DFT results

Task: estimate the HSE06 ΔSCF on r2SCAN+rVV10 geometries result for an F atom (bonded to C of the surface) of reacted ClF3 (split into ClF (with no bond to the surface), CH3F (with CH3 from the slab, with no bond to the surface) and F (on Si)) on amorphous SiO2 with 4.1 Si-CH3 per nm² (coverage 0.69 per nm²) (remark: not checked against measurements; one small patch, and a learned potential made the glass; other products may be lower).
Answer: shift in fluorine 1s binding energy from the average for nonequivalent fluorine atoms bonded to chlorine in ClF3 vapor -1.97 eV

Q: What does PBEsol ΔSCF on r2SCAN+rVV10 geometries give for an F atom (bonded to Cl, and to Hf of the surface) of intact adsorbed ClF3 on hydroxylated monoclinic HfO2(-111), with 2.3 terminal OH and 2.3 bridging OH per nm² (coverage 0.76 per nm²) (remark: not checked against measurements; partly dissociated, with a bond stretched by over 18%; at best metastable, as a reacted form is lower; less sure, as electrons probably drifted into a level that the hole pulls down)?
A: The F 1s XPS chemical shift with respect to the F atom of gas-phase ClF3 that is bound to Cl and lies 1.71 Å from its non-hydrogen neighbour is -1.66 eV.

Q: What does HSE06 ΔSCF on r2SCAN+rVV10 geometries give for an F atom (bonded to Cl, and to Al of the surface) of intact adsorbed ClF3 on OH-terminated amorphous Al2O3 (7.2 OH nm⁻²) (surface coverage 0.90 nm⁻²) (remark: not checked against measurements; one small patch, and a learned potential made the glass; the surface is metastable, as it has a lower form; at best metastable, as a reacted form is lower)?
A: The F 1s XPS chemical shift with respect to the F atom of gas-phase ClF3 that is bound to Cl and lies 1.71 Å from its non-hydrogen neighbour is -2.58 eV.

Task: estimate the PBEsol ΔSCF on r2SCAN+rVV10 geometries result for an F atom (bonded to Si of the surface; F-surface Si 1.58 Å; one of 2 alike) of reacted NF3 (split into N (on Si) and 3 × F (on Si)) on bare Si(100), with buckled dimers (p(2×2)) (coverage 0.85 per nm²) (remark: not checked against measurements; other products may be lower).
Answer: F 1s binding energy shift relative to F bonded to N in gas-phase NF3 -3.60 eV

Q: What does r2SCAN ΔSCF on r2SCAN+rVV10 geometries give for an F atom (bonded to Si, and to Ru of the surface) of intact adsorbed SiMe3F on (2×2)-O_hcp/Ru(0001) at θ_O = 0.25 (surface coverage 0.99 nm⁻²) (remark: not checked against measurements)?
A: The core-level F 1s binding-energy shift (relative to F bonded to Si in gaseous SiMe3F, after adding the adsorbate-free surface's work function) is -0.51 eV, the initial-state part of the F 1s shift (relative to F bonded to Si in gaseous SiMe3F, after adding the adsorbate-free surface's work function) is 2.03 eV and the final-state (screening) part of the F 1s shift (relative to F bonded to Si in gaseous SiMe3F, after adding the adsorbate-free surface's work function) is -2.54 eV.

Q: What does r2SCAN ΔSCF on r2SCAN+rVV10 geometries give for an F atom (bonded to 2 Mo of the surface; F-surface Mo 2.08 to 2.20 Å) of reacted NF3 (split into N (on Mo) and 3 × F (on Mo)) on Mo(110)-(2×1)-O (θ = 1/2, 3-fold hollow sites) (surface coverage 0.89 nm⁻²) (remark: not checked against measurements; other products may be lower)?
A: The F 1s CLS vs. N-bonded F in gas-phase NF3 (WF of the adsorbate-free surface added) is -6.25 eV, the F 1s initial-state shift vs. N-bound F in NF3(g), adsorbate-free surface work function added is -2.61 eV and the final-state contribution to the F 1s core-level shift relative to F bonded to N in gas-phase NF3, with the work function of the adsorbate-free surface added is -3.64 eV.